- TiNiAl6 (space group C2): HSE12s (remark: doubtful: it includes the strain energy of another functional's geometry) E − E(C2/m order, 50% unlike pairs) -16.14 meV per atom
- Hf3CN2 (space group C2/m), C2/m order with 44% unlike pairs: PET-OMat-S (machine-learned potential) E − E(C2/m order, 50% unlike pairs) -2.012 meV per atom